Relaxed structures from a DFT study of the etch step (*Si)(*SiH)2Si• + ClF3(g) → (*Si)(*SiH)2SiF + ClF2(g) (the dangling bond taking F from ClF3) on Si(110), with one H on each top Si atom

They can include metastable forms, forms that only their symmetry keeps from distorting, and reference structures, such as a clean host or a free molecule. Many lattices were held, and may come from another functional. Learned potentials proposed many of the starting structures, and made any amorphous part.

A slab (1 Cl, 3 F, 23 H and 60 Si atoms, net moment 1 μB), relaxed in r2SCAN+rVV10 with the first 24 atoms held:
87
Lattice="11.531 0 0 0 10.8715 0 0 0 27.5" pbc="T T F"
H 0 0.874 6
H 3.844 0.874 6
H 7.687 0.874 6
H 1.922 3.203 6
H 5.766 3.203 6
H 9.609 3.203 6
H 0 6.309 6
H 3.844 6.309 6
H 7.687 6.309 6
H 1.922 8.639 6
H 5.766 8.639 6
H 9.609 8.639 6
Si 0 0 7.214
Si 3.844 0 7.214
Si 7.687 0 7.214
Si 1.922 4.077 7.214
Si 5.766 4.077 7.214
Si 9.609 4.077 7.214
Si 0 5.436 7.214
Si 3.844 5.436 7.214
Si 7.687 5.436 7.214
Si 1.922 9.513 7.214
Si 5.766 9.513 7.214
Si 9.609 9.513 7.214
Si 0 1.356 9.127
Si 3.842 1.357 9.13
Si 7.689 1.357 9.131
Si 1.921 2.717 9.127
Si 5.765 2.711 9.115
Si 9.61 2.716 9.125
Si 0 6.794 9.128
Si 3.843 6.797 9.127
Si 7.688 6.798 9.125
Si 1.921 8.154 9.127
Si 5.765 8.155 9.127
Si 9.61 8.154 9.127
Si 1.921 4.076 11.044
Si 5.765 4.089 11.017
Si 9.609 4.076 11.041
Si -0.001 5.436 11.048
Si 3.84 5.435 11.043
Si 7.69 5.435 11.038
Si 1.918 9.506 11.05
Si 5.765 9.512 11.05
Si 0 10.87 11.046
Si 3.841 10.866 11.048
Si 7.689 10.866 11.049
Si 9.613 9.506 11.051
Si 5.766 2.666 12.854
Si 3.839 1.355 12.976
Si 7.693 1.355 12.977
Si 11.53 1.362 12.959
Si 1.924 2.716 12.959
Si 9.606 2.718 12.956
Si -0.001 6.782 12.974
Si 3.853 6.79 12.962
Si 7.677 6.785 12.958
Si 1.921 8.144 12.969
Si 9.607 8.144 12.969
Si 5.766 8.156 12.971
Si 1.924 4.06 14.88
Si 9.609 4.057 14.879
Si 0 5.402 14.878
Si 7.795 5.542 14.949
Si 1.917 9.524 14.87
Si 5.765 9.519 14.883
Si 9.61 9.523 14.872
Si 3.843 10.86 14.886
Si 7.686 10.862 14.889
Si 11.529 10.867 14.863
Si 3.739 5.545 14.955
Si 5.768 4.684 15.784
F 5.761 3.083 15.906
H 3.406 6.554 16.008
H 8.125 6.567 15.988
H 3.833 0.861 16.096
H 7.694 0.865 16.099
H 11.529 0.867 16.077
H 1.928 3.189 16.092
H 9.614 3.176 16.082
H 0 6.27 16.094
H 5.763 8.631 16.087
H 1.9 8.667 16.093
H 9.628 8.665 16.094
F 5.767 5.134 17.343
Cl 7.946 4.385 18.44
F 9.413 3.868 18.974

A slab (1 Cl, 3 F, 23 H and 60 Si atoms, net moment 1 μB), relaxed in r2SCAN+rVV10 with the first 24 atoms held:
87
Lattice="11.531 0 0 0 10.8715 0 0 0 27.5" pbc="T T F"
H 0 0.874 6
H 3.844 0.874 6
H 7.687 0.874 6
H 1.922 3.203 6
H 5.766 3.203 6
H 9.609 3.203 6
H 0 6.309 6
H 3.844 6.309 6
H 7.687 6.309 6
H 1.922 8.639 6
H 5.766 8.639 6
H 9.609 8.639 6
Si 0 0 7.214
Si 3.844 0 7.214
Si 7.687 0 7.214
Si 1.922 4.077 7.214
Si 5.766 4.077 7.214
Si 9.609 4.077 7.214
Si 0 5.436 7.214
Si 3.844 5.436 7.214
Si 7.687 5.436 7.214
Si 1.922 9.513 7.214
Si 5.766 9.513 7.214
Si 9.609 9.513 7.214
Si 3.845 1.358 9.134
Si 7.686 1.352 9.141
Si 11.524 1.353 9.121
Si 1.913 2.705 9.117
Si 5.768 2.71 9.119
Si 9.607 2.715 9.125
Si 0.009 6.799 9.123
Si 3.844 6.797 9.123
Si 7.689 6.797 9.125
Si 1.926 8.159 9.123
Si 5.769 8.157 9.132
Si 9.611 8.152 9.13
Si 1.915 4.044 11.039
Si 5.768 4.082 11.029
Si 9.625 4.097 11.025
Si 0.012 5.445 11.042
Si 3.825 5.397 11.01
Si 7.691 5.433 11.038
Si 1.922 9.521 11.037
Si 11.523 10.868 11.036
Si 3.849 0.002 11.057
Si 5.761 9.518 11.056
Si 9.609 9.507 11.053
Si 7.691 10.868 11.072
Si 11.529 1.357 12.946
Si 1.947 2.659 12.947
Si 5.779 2.702 12.907
Si 9.639 2.766 12.948
Si 3.801 6.736 12.916
Si 5.72 8.089 12.916
Si 1.919 8.15 12.937
Si 3.894 1.326 13.013
Si 7.723 1.412 12.964
Si 7.668 6.787 12.952
Si 11.521 6.814 12.957
Si 9.578 8.165 12.982
Si 1.913 4.003 14.844
Si 0.035 5.426 14.842
Si 1.934 9.52 14.839
Si 0.019 10.849 14.836
Si 9.621 4.13 14.867
Si 3.673 5.529 14.936
Si 9.611 9.525 14.906
Si 3.895 10.814 14.925
Si 7.808 5.613 14.973
Si 5.34 8.959 15.048
Si 8.141 0.471 15.066
H 8.947 1.466 15.81
H 4.486 7.983 15.764
F 6.786 0.398 15.938
H 3.108 6.477 15.942
F 6.719 8.83 15.88
Si 5.743 5.011 15.954
H 8.266 6.641 15.956
H 0.045 0.845 16.052
H 1.883 3.16 16.076
H 9.684 3.341 16.126
H 0.077 6.277 16.069
H 1.88 8.66 16.058
H 9.657 8.702 16.146
H 3.847 0.764 16.165
Cl 5.763 3.057 16.593
F 5.72 5.886 17.302

A slab (1 Cl, 3 F, 23 H and 60 Si atoms, net moment 1 μB), relaxed in r2SCAN+rVV10 with the first 24 atoms held:
87
Lattice="11.531 0 0 0 10.8715 0 0 0 27.5" pbc="T T F"
H 0 0.874 6
H 3.844 0.874 6
H 7.687 0.874 6
H 1.922 3.203 6
H 5.766 3.203 6
H 9.609 3.203 6
H 0 6.309 6
H 3.844 6.309 6
H 7.687 6.309 6
H 1.922 8.639 6
H 5.766 8.639 6
H 9.609 8.639 6
Si 0 0 7.214
Si 3.844 0 7.214
Si 7.687 0 7.214
Si 1.922 4.077 7.214
Si 5.766 4.077 7.214
Si 9.609 4.077 7.214
Si 0 5.436 7.214
Si 3.844 5.436 7.214
Si 7.687 5.436 7.214
Si 1.922 9.513 7.214
Si 5.766 9.513 7.214
Si 9.609 9.513 7.214
Si -0.001 1.358 9.126
Si 3.845 1.362 9.126
Si 7.686 1.362 9.127
Si 1.921 2.715 9.123
Si 5.766 2.721 9.136
Si 9.608 2.716 9.123
Si 0 6.792 9.122
Si 3.846 6.789 9.133
Si 7.686 6.789 9.133
Si 5.766 8.147 9.118
Si 1.924 8.151 9.125
Si 9.607 8.151 9.125
Si 0 -0.001 11.042
Si 3.845 0.01 11.046
Si 7.685 0.01 11.048
Si 1.919 4.059 11.047
Si 9.611 4.06 11.047
Si 0 5.422 11.027
Si 1.927 9.521 11.033
Si 5.765 9.528 11.024
Si 9.603 9.521 11.032
Si 5.766 4.07 11.075
Si 3.84 5.422 11.051
Si 7.691 5.424 11.052
Si -0.001 6.815 12.908
Si 5.764 8.103 12.863
Si 1.92 8.158 12.938
Si 9.61 8.16 12.938
Si 0 1.338 12.973
Si 3.839 1.332 12.993
Si 7.696 1.333 12.996
Si 1.918 2.705 12.971
Si 5.767 2.682 13.005
Si 9.615 2.707 12.97
Si 3.832 6.794 12.968
Si 7.698 6.796 12.969
Si 5.763 4.205 14.805
Si 11.529 5.479 14.807
Si 1.868 4.089 14.864
Si 9.66 4.09 14.865
Si 3.784 5.437 14.897
Si 7.743 5.437 14.897
Si 1.919 9.477 14.869
Si 9.617 9.478 14.868
Si 0.003 10.828 14.875
Si 3.774 0.027 14.95
Si 7.766 0.031 14.955
H 5.778 8.43 15.633
Si 5.771 9.917 15.731
H 3.468 1.01 16.031
H 8.075 1.012 16.037
H 0 6.346 16.024
H 0.004 0.819 16.093
H 1.725 3.241 16.076
H 9.802 3.244 16.078
H 3.83 6.31 16.106
H 7.696 6.309 16.106
H 1.907 8.588 16.069
H 9.629 8.584 16.064
F 3.958 3.206 16.797
Cl 5.762 3.171 16.811
F 7.568 3.204 16.792
F 5.772 10.227 17.317
